* HfFeGe(001) in I4/mmm, film thickness 19.7 Å: LDA net magnetic moment 0.6 μB per atom
* Mn2CoZn in F-43m: r2SCAN net magnetic moment 1.8 μB per atom
* CoPtNi$_3$(110) in I4mm, film thickness 5.5 Å: r2SCAN net magnetic moment 1.0 μB per atom
* Rb2AgNiF6 in Fm-3m: optB88-vdW net magnetic moment 0.1 μB per atom
* RbGdTe4 in P4/nbm: HSE06 net magnetic moment 1.2 μB per atom
* NiBaO₂, (100)-oriented slab, about 14 Å thick, with selenium in place of the outermost oxygen: optPBE-vdW net magnetic moment 0.0 μB per atom
* VMoF$_6$(10-10) in R-3, film thickness 7.4 Å: LDA+U net magnetic moment 0.6 μB per atom
* FePd$_2$O$_6$ in P-31m, nanosheet, 3-layer slab: v2-sregTM net magnetic moment 0.2 μB per atom
* MnCo$_3$Fe$_6$Ni$_6$ in I4mm: PBEsol net magnetic moment 1.5 μB per atom
* Pb$_2$FeBiO$_6$(010) in C2/m, film thickness 5.7 Å: r2SCAN (remark: not the ground state) net magnetic moment 0.3 μB per atom
* CaMnRhP2 in I-4m2, (100) surface, 5.9 Å film: r2SCAN net magnetic moment 0.7 μB per atom
* NiBi$_2$O$_6$(001) in P4$_2$/mnm, film thickness 9.8 Å: SOGGA net magnetic moment 0.0 μB per atom
* HfVS$_2$Se$_2$ in Pm: r2SCAN net magnetic moment 0.2 μB per atom
* Rb$_4$IrO$_4$ in C2/m: HSE03 net magnetic moment 0.3 μB per atom
* gadolinium manganite(001) in Pnma, film thickness 10.6 Å: HSE06 (remark: not the ground state) net magnetic moment 2.2 μB per atom
* Heusler MnFe$_2$Al(110), film thickness 7.9 Å: r²SCAN+rVV10 (remark: not the ground state) net magnetic moment 1.9 μB per atom
* TiVRhGa in F-43m: HISS net magnetic moment 0.8 μB per atom
* FePd6Zn5 in C2/m: r2SCAN net magnetic moment 0.3 μB per atom
* MnZnF$_4$(010) in P2$_1$/c, film thickness 4.8 Å: SOGGA (remark: not the ground state) net magnetic moment 0.8 μB per atom
* manganese(II) selenide(10-10) in P6$_3$mc, film thickness 7.2 Å: r2SCAN (remark: not the ground state) net magnetic moment 2.5 μB per atom
* CrRh$_2$, (10-10)-oriented film, approximately 12 Å thick, with Pt on the outermost Rh sites: r2SCAN net magnetic moment 0.7 μB per atom
* Pu$_2$Zn$_3$Ga in R-3m: HSE06 net magnetic moment 1.8 μB per atom
* YMn₃Al₂Ga₂O₁₂ in No. 12: r2SCAN (remark: not the ground state) net magnetic moment 0.6 μB per atom
* AmP in Fm-3m, (001) surface, 8.4 Å film: r2SCAN net magnetic moment 3.0 μB per atom
* Pr$_2$Ag$_2$O$_5$ in C2/m: PBEsol net magnetic moment 0.4 μB per atom
* FeNi$_4$, (100)-oriented film, ~7 Å slab cut parallel to the {211} planes of the cubic parent structure: LDA net magnetic moment 1.1 μB per atom
* MgNi$_3$F$_8$ in R-3m, nanosheet, 2-layer slab: HSE03 net magnetic moment 0.5 μB per atom
* MnSbS2Cl in Pnma: PBEsol (remark: not the ground state) net magnetic moment 1.0 μB per atom
* FeCo5 in P-62m, (10-10) surface, 7.4 Å film: HSE06 (remark: doubtful: the cells may be in different spin or electronic states, so their differences needn't come from the stated change) net magnetic moment 2.1 μB per atom
* CoPtNi$_2$ in I4/mmm: optB88-vdW net magnetic moment 0.8 μB per atom
* PdFeOTe in P4/nmm: r2SCAN (remark: doubtful: it relaxed to a cell whose proportions differ from the given one's by over 8%) net magnetic moment 1.1 μB per atom
* RbMgMnCl6 in C2: HSE06 net magnetic moment 0.4 μB per atom